Simulation summary

rhombohedral LaGaO₃ (space group R3̄c, rhombohedral), strained +1.8% in shear between [0001] and [11̄00] by DFT (r2SCAN) → CBM effective mass 0.48 m₀
Sr₂Cd₃GaSn₄ (space group P4̄m2, tetragonal) by DFT-PBEsol → average volume per atom 27 Å^3/atom